## freestanding (001)-oriented monoclinic ZrO2 (P21/c) thin film with a thickness of 6 cation layers, 2 O replaced by NH on each surface per 27 Å² cell
r2SCAN on r2SCAN+rVV10 geometries results
remark: not checked against measurements
surface energy (mean of both faces, relative to the crystal and free NH3 and H2O at 0 K): 2.88 J/m²
energy relative to the bulk monoclinic (P21/c) phase and free NH3 and H2O at 0 K: 804.3 meV per cation
energy change from the bare film (per O replaced by NH, taking up NH3 and giving off H2O, negative if favorable): 1.089 eV

## clean Ru(0001) surface, reaction Ru(EtCp)2 → C14H17Ru* + H* (by C-H scission; Ru(EtCp)2 = bis(ethylcyclopentadienyl)ruthenium) at a full inhibitor layer of butanoic acid (bound by nPrCOOH → C4H7O2* + ½ H2; 6.3 per nm²), less one molecule per cell,, in-plane cell area 1.57 nm²
r2SCAN+rVV10 results
remark: an unconfirmed saddle; the inhibitors move aside, over an unknown barrier
Bader charge of the reacting C atom at the transition state: -0.18 e
Bader charge of the reacting H atom at the transition state: -0.07 e

## amorphous InGaZnO4, O atom (bonded to 3 In and 1 Ga; 2.97 Å from the defect) at an O vacancy holding one H (charge +1; as H on metal; the missing O was bonded to 3 In and 1 Zn; nearest metals Zn at 2.1 Å, In at 2.1 Å, In at 2.6 Å, In at 2.8 Å and Ga at 3.0 Å)
LAK on r2SCAN geometries results
remark: such values missed their lab check; a learned potential made the glass; the structure isn't a minimum in HSE06
quadrupole coupling C_Q of ¹⁷O: 2.94 MHz

## gas-phase dissociative ionization e⁻ + CH2NMe2 → MeN=CH2 + CH3⁺ + 2 e⁻, parent molecule: dimethylaminomethyl radical
CCSD(T)//ωB97X-D3(BJ) results
remark: not checked against measurements
thermochemical threshold energy at 0 K: 10.58 eV

## the gas-phase reaction Hf(CH3O)3Cp + SiH3OH → Hf(OSiH3)(CH3O)2Cp + CH3OH, second reactant: a molecular model of a lone silanol, in its smallest model; surface modeled: silica
transition-state theory with Eckart tunneling on r2SCAN-D4//ωB97X-D3(BJ) results
remark: not checked against measurements; overstated, as the saddle lies below the reactants
log10 of the rate constant in cm³ molecule⁻¹ s⁻¹ (100 °C, high-pressure limit): -11.9
log10 of the rate constant in cm³ molecule⁻¹ s⁻¹ (200 °C, high-pressure limit): -12.8
log10 of the rate constant in cm³ molecule⁻¹ s⁻¹ (300 °C, high-pressure limit): -13.3
log10 of the rate constant in cm³ molecule⁻¹ s⁻¹ (400 °C, high-pressure limit): -13.6

## rutile titanium(IV) oxide (P42/mnm), V_O, charge +2, atom: O with 3 Ti at 1.78 to 1.98 Å, 4.0 Å from the defect
r²SCAN results
Bader charge of O (ground state): -1.14 e
change in the Bader charge of O (from the perfect crystal): 0.03 e

## aqueous reaction Si(CH3)2(OCH2CH3)(CH2OC(O)(C(CH3)(=CH2))) + H2O → Si(OH)(CH3)2(CH2OC(O)(C(CH3)(=CH2))) + CH3CH2OH, solutes in molecular (undissociated) form, 1 M in pure water, implicit solvation only
r2SCAN-D4/SMD//B3LYP-D4 results
remark: checked against only a few measurements
Gibbs energy of reaction at 25 °C: -11.4 kJ/mol

## gas-phase dissociative electron attachment e⁻ + GeMe2(iPr) → GeMe2⁻ + iPr
PBE0-D3(BJ)//ωB97X-D3(BJ) results
remark: not checked against measurements
thermochemical threshold energy at 0 K: 1.20 eV

## cleavage of hydrogen from surface-bound CH3C(CH2)NH, with CH3C(CH2)N and H both staying adsorbed, on NiSi2(111) terminated by silicon
harmonic transition-state theory on rev-vdW-DF2 results
remark: this method missed its lab check on barriers
log10 of the forward rate constant in s⁻¹ (200 °C): 1.3
log10 of the forward rate constant in s⁻¹ (300 °C): 3.3
log10 of the forward rate constant in s⁻¹ (400 °C): 4.7
log10 of the backward rate constant in s⁻¹ (300 °C, per site at unit coverages): 4.0

## the gas-phase ion-pair formation e⁻ + SeS → Se⁺ + S⁻ + e⁻
ωB97M-V//ωB97X-D3(BJ) results
remark: not checked against measurements
thermochemical threshold energy at 0 K: 11.34 eV

## reaction chain-C6* → CCCCC* + C* on Al/Rh-terminated RhAl(110), chain-C6: a chain of bare carbon atoms
optB88-vdW//rev-vdW-DF2 results
remark: not checked against measurements
reaction energy (each species adsorbed separately): 1.29 eV

## amorphous In-Ga-O with In:Ga = 1:5, O atom (bonded to 3 Ga at 1.86 to 1.97 Å), defect-free quenched configuration #1
r2SCAN with semicore states results
remark: such values missed their lab check; a learned potential made the glass
quadrupole coupling C_Q of ¹⁷O: 6.75 MHz

## BF3 adsorbed on TiN(111) terminated by a complete O layer on the sites of the next N layer, adsorbed as the whole molecule, 1.08 per square nanometre
r2SCAN+rVV10 results
remark: not checked against measurements; an idealized termination
adsorption energy (negative if bound): -0.36 eV

## substitutional chlorine impurity (Cl_O) in amorphous In2O3, at the oxygen site with four indium nearest neighbours at 2.10, 2.18, 2.21 and 2.22 Å prior to defect formation
DD-PBE0 results
remark: a learned potential made the glass; not checked against measurements; one site in one model
reaction energy of filling the O vacancy (negative if favourable) (from ½Cl2, charge +2 when empty and +1 when filled, Fermi level at the conduction band minimum): -0.91 eV

## amorphous In-Ga-O with In:Ga = 3:1, In atom (bonded to 5 O at 2.10 to 2.18 Å), defect-free quenched configuration #4
HSE06 on r2SCAN geometries results
remark: such values missed their lab check, which had only other elements; a learned potential made the glass
quadrupole coupling C_Q of ¹¹⁵In: 150 MHz

## gas-phase reaction WOF4(thf) → WOF4 + THF, thf: tetrahydrofuran
a collision-limit estimate on r2SCAN-D4//PBE0-D3(BJ) results
remark: not checked against measurements
log10 of an upper bound on the high-pressure rate constant in s⁻¹ (200 °C): 7.9
log10 of an upper bound on the high-pressure rate constant in s⁻¹ (300 °C): 9.7
log10 of an upper bound on the high-pressure rate constant in s⁻¹ (400 °C): 11.0

## ion-pair dissociation of gaseous Pt(OH) into Pt⁺ and OH⁻ by electron impact
ωB97M-V//ωB97X-D3(BJ) results
remark: not checked against measurements
thermochemical threshold energy at 0 K: 9.89 eV

## transformation of HF plus Si(NH2)(OSiH3)2(NHSiH3) into SiH3(NH2) plus SiF(NH2)(OSiH3)2 under aqueous conditions, solutes in molecular (undissociated) form, 1 M in pure water, implicit solvation only
DLPNO-CCSD(T)/CBS//B3LYP-D4 plus ωB97M-V/SMD solvation results
remark: checked against only a few measurements; the continuum hydrates HF too weakly
Gibbs energy of reaction at 25 °C: -72.2 kJ/mol

## first intermediate in the aqueous cleavage of the Si-C bond of Si(OH)3-CH2SiH3 (a cluster model of SiC or SiCO) by acid hydrolysis with H3O⁺, 2 further explicit waters, etchant at 1 mol/L, dissociative path; at this point: with the bond whole
ωB97M-V/SMD//B3LYP-D4 results
Si-C Wiberg bond order (bond to the leaving group): 0.26
intrinsic atomic orbital charge on the central Si: 1.97 e
intrinsic atomic orbital charge on the leaving C: -0.99 e

## a-SiO2 with 4.1 OH/nm², reaction O-H* + O-Si(OEt)3* → (O)2Si(OEt)2* + EtOH (later ligand exchange; following O-H* + Si(OEt)4 → O-Si(OEt)3* + EtOH; the grafted Si is bonded to one O of the surface), in-plane supercell area 1.45 nm²
ωB97M-V//r2SCAN+rVV10 results
remark: r2SCAN+rVV10 missed its lab check on barriers; one patch of a glass that a learned potential made
activation barrier: 1.38 eV
reverse barrier (from the adsorbed products): 0.88 eV

## reaction TiCpCl3* → Ti(cyclo[CCHCHCHCH])Cl3* + H* on Si-terminated C54-TiSi2(111)
harmonic transition-state theory on r2SCAN+rVV10//rev-vdW-DF2 results
remark: the same calculation in rev-vdW-DF2 missed its lab check on barriers
log10 of the forward rate constant in s⁻¹ (200 °C): 3.4
log10 of the forward rate constant in s⁻¹ (300 °C): 5.0
log10 of the forward rate constant in s⁻¹ (400 °C): 6.1
log10 of the backward rate constant in s⁻¹ (300 °C, per site at unit coverages): 3.4
log10 of the reaction probability per collision from the gas (300 °C): -7.3

## second intermediate in the aqueous cleavage of the Si-N bond of Si(OH)3-N(SiH3)2 (a cluster model of silicon nitride) by HF2⁻ with NH4⁺, 3 further explicit waters, etchant at 1 mol/L, its parts already together, associative path; at this point: adduct
ωB97M-V/SMD//B3LYP-D4 results
Si-N Wiberg bond order (bond to the leaving group): 0.33
intrinsic atomic orbital charge on the central Si: 1.89 e
intrinsic atomic orbital charge on the leaving N: -1.11 e
Si-F Wiberg bond order (new bond): 0.51

## AsO2H⁻(g) → AsO2⁻(g) + H(g)
ωB97M-V//ωB97X-D3(BJ) results
remark: not checked against measurements
dissociation energy at 0 K: 0.97 eV

## lanthanum-doped monoclinic ZrO2 (P21/c) with a dopant cation fraction of 12.5%, compensating oxygen vacancies at a site fraction of 3.12% and the dopants filling neighboring cation planes one by one along the polar phase's c direction, Zr28La4O62 cell at its equilibrium lattice parameters
r2SCAN+rVV10 results
remark: not checked against measurements
Hill bulk modulus: 153 GPa
Hill shear modulus: 79 GPa